DFT results

PET-OMat-S (machine-learned potential) gives CoNiSn2 (P-3m1) an elastic tensor component C44 of 76.29 GPa, a polycrystalline Poisson's ratio ν (Hill average) of 0.328, a longitudinal wave speed cL in a polycrystal of 4.466 km s⁻¹, a polycrystalline transverse sound velocity of 2.261 km s⁻¹ and an elastic-constant Debye temperature TD of 291.5 K.
r2SCAN gives NbSbP2O10 (P4mm) (-0.8% biaxial strain in the (001) plane) (remark: without LO-TO splitting) a highest phonon wavenumber at q = 0 (without LO–TO splitting) of 1198 1/cm.
PBEsol gives Co2CuAl3 (Cmmm) (remark: without LO-TO splitting) a highest phonon wavenumber at q = 0 (without LO–TO splitting) of 359 1/cm.
HSE06 gives ordered Hg0.75Zn0.25Te (Amm2) (at 1 GPa) a calculated VBM–CBM gap of 0.43 eV.
PET-OMAD-S (machine-learned potential) predicts that Cs2HfCl4Br2 (C2/m) (+3% biaxial strain in the (100) plane, other dimensions held) has a strain-induced change in total energy of 3.947 meV per atom and an average in-plane stress (σxx + σyy)/2 (tensile > 0) of 0.575 GPa.
PET-OMat-S+D3(BJ) (machine-learned potential) predicts that BaSrAl4S4Se4 (C222) has an isotropic shear modulus μ (Hill approximation) of 20.95 GPa, a VRH Young's modulus of 52.53 GPa, a maximum phonon frequency at Γ (simulation cell) of 478.6 1/cm, an energy relative to the composition-weighted average of BaAl2S2Se2 and SrAl2S2Se2 in their Cccm forms of 3.186 meV per atom, a polycrystalline Poisson's ratio ν (Hill average) of 0.254 and a longitudinal wave speed cL in a polycrystal of 4.211 km s⁻¹.
PBEsol predicts that CdHgZn2Se4 (I-4) has a hole eff. mass (directional harmonic avg.) of 0.105 m_0, an isotropic shear modulus μ (Hill approximation) of 20.92 GPa, a VRH Young's modulus of 56.02 GPa, a maximum phonon frequency at Γ (simulation cell) of 218.2 1/cm, an energy relative to the composition-weighted average of CdZnSe2 and HgZnSe2 in their I-42d forms of 0.328 meV per atom and a polycrystalline Poisson's ratio ν (Hill average) of 0.339.
r2SCAN+SOC gives HgZnS2 (Pmn21) (remark: doubtful) a hole eff. mass (directional harmonic avg.) of 0.315 m_0.